| Compound | Space group | System | Functional | Result |
|---|---|---|---|---|
| V | Im-3m | Mn substituting for V, 1 in 32 | SCAN | density of states within about 0.4 eV of the Fermi level 1.513 states/eV per atom |
| Ta2Nb4C3 | Cm | neutral Nb vacancy (site 4 of 4), 27-atom cell | DFT (LDA) | density of states within about 0.4 eV of the Fermi level 0.487 states/eV per atom |
| hexagonal Ta3CN2 | P-6m2 | - | revPBE | density of states within about 0.4 eV of the Fermi level 0.398 states/eV per atom |
| rhombohedral Ti4WC5 | R-3m | phosphorus at the carbon position (site 2 of 3), dopant: P, 6.67% | DFT-PBE | density of states within about 0.4 eV of the Fermi level 0.288 states/eV per atom |
| NbSb2O3 | P4/mmm | - | DFT-PBE | density of states within about 0.4 eV of the Fermi level 0.394 states/eV per atom |
| rhombohedral SnGe3 | R3m | neutral germanium vacancy (next to 3 Ge and 1 Sn), 28-atom simulation cell | DFT-PBEsol | density of states within about 0.4 eV of the Fermi level 0.250 states/eV per atom |
| cubic Hg4Pt | Im-3m | - | rSCAN | density of states within about 0.4 eV of the Fermi level 0.183 states/eV per atom |
| K2Ag8Te3Se3 | Pmm2 | - | WC | density of states within about 0.4 eV of the Fermi level 0.345 states/eV per atom |
| trigonal Sn2Si3C4Ge | P3m1 | phosphorus at the carbon position (next to 3 Si and 1 Sn), substitution level 1/16 | DFT-PBE | density of states within about 0.4 eV of the Fermi level 0.114 states/eV per atom |
| orthorhombic CoZrH3 | Cmcm | - | DFT-PBEsol | density of states within about 0.4 eV of the Fermi level 0.455 states/eV per atom |
| cubic Cd3Nb2P4 | P-43m | - | WC | density of states within about 0.4 eV of the Fermi level 0.590 states/eV per atom |
| trigonal Pt3VSe8 | P-3m1 | - | PBE+D3(BJ) | density of states within about 0.4 eV of the Fermi level 0.383 states/eV per atom; spin polarisation near the Fermi level 42.67 %; largest spin moment on one atom 1.579 μB |
| tetragonal Mo5As4 | I4/m | - | SCAN | density of states within about 0.4 eV of the Fermi level 0.432 states/eV per atom |
| Nb4AsP3 | C2 | O substituting for P (site 2 of 2), 8.33% O | DFT-PBEsol | density of states within about 0.4 eV of the Fermi level 0.286 states/eV per atom |
| tetragonal Mo2Zr | I4_1/amd | neutral molybdenum vacancy, -0.8% biaxial strain in the (001) plane, 24-atom supercell | DFT-PBEsol | density of states within about 0.4 eV of the Fermi level 0.843 states/eV per atom |
| MoAl5 | P6322 | Ga substituting for Al (site 2 of 3), 1 in 30 | DFT-PBEsol | density of states within about 0.4 eV of the Fermi level 0.207 states/eV per atom |
| ScGaAl2As4 | I4/mmm | C substituting for As (next to 2 Al, 2 Ga and 2 Sc), 1 in 16 | LAK | density of states within about 0.4 eV of the Fermi level 0.284 states/eV per atom |
| tetragonal Pt5PdGeSi5 | P4mm | neutral silicon vacancy (site 3 of 5), 48-atom simulation cell | DFT-PBEsol | density of states within about 0.4 eV of the Fermi level 0.163 states/eV per atom |
| trigonal GeSiCSn | P3m1 | bismuth at the tin position, substitution level 1/9 | DFT (LDA) | density of states within about 0.4 eV of the Fermi level 0.120 states/eV per atom |
| trigonal GeSi5C5Sn | P3m1 | boron at the carbon position (site 2 of 5), dopant: B, 20% | DFT-PBE | density of states within about 0.4 eV of the Fermi level 0.163 states/eV per atom |
| trigonal V3CN2 | P-3m1 | neutral carbon vacancy, 24-atom simulation cell | DFT-PBEsol | density of states within about 0.4 eV of the Fermi level 0.747 states/eV per atom |
| rhombohedral LuScSbBi | R3m | - | DFT-PBE | density of states within about 0.4 eV of the Fermi level 0.188 states/eV per atom |
| hexagonal Nb3CN2 | P-6m2 | - | PW91 | density of states within about 0.4 eV of the Fermi level 0.385 states/eV per atom |
| tetragonal Ta8N5 | P4/mmm | antimony at the tantalum position (site 4 of 4), dopant: Sb, 6.25% | DFT-PBEsol | density of states within about 0.4 eV of the Fermi level 0.488 states/eV per atom |